First-principles data

At the r2SCAN+rVV10 level, the Cu(111)/CaSnO<sub>3</sub>(001) (orthorhombic perovskite type) interface (remark: this method failed a lab check: a work of adhesion's change between two substrates) shows a reversible work per unit area to separate the interface into two free surfaces of 1.44 J/m², a work of adhesion (capped at twice the metal surface energy) of 1.44 J/m² and a wetting angle of 103 deg.
At the r2SCAN+rVV10 level, the Fe(110)/TiO2-ended BaTiO<sub>3</sub>(001) (cubic perovskite type) interface (remark: this method failed a lab check: a work of adhesion's change between two substrates) shows a reversible work per unit area to separate the interface into two free surfaces of 2.14 J/m², a work of adhesion (capped at twice the metal surface energy) of 2.14 J/m² and a wetting angle of 104 deg.